Simulation summary

| Formula | Symmetry | Method | net magnetization [μ_B/atom] |
|---|---|---|---|
| Li₂S₃Si | Imm2 | r²SCAN | 0.00 |
| IS₂Tl₅ | I4/mcm | r²SCAN+rVV10 | 0.00 |
| Br₃Ge₂La₃ | C2/m | r²SCAN+rVV10 | 0.00 |
| As₂InK₂Na | Ibam | r²SCAN+rVV10 | 0.00 |
| TiNi3-type Pd₃Th | P6₃/mmc | r²SCAN | 0.00 |
| Lu2RhPd | Fm-3m | r²SCAN | 0.00 |
| 2H-TaTe2 | P63/mmc | r²SCAN | 0.00 |
| BaK₃MgSi | P4/nmm | r²SCAN | 0.00 |
| B₂KNbO₆ | Pmn2₁ | r²SCAN | 0.00 |
| NbOs₃ | Pm3̄m | r²SCAN | 0.00 |
| KO₃Re | Pm3̄m | r²SCAN | 0.00 |
| As₂CaPd₂ | P4/mmm | r²SCAN | 0.00 |
| InLa₃Se₃Sr | Pm3̄m | r²SCAN+rVV10 | 0.00 |
| BaPb₂S₃ | P3̄m1 | r²SCAN+rVV10 | 0.00 |
| BaCu₂KSb₂ | P3̄m1 | r²SCAN | 0.00 |
| CuITeZn | R3m | GGA-PBE | 0.00 |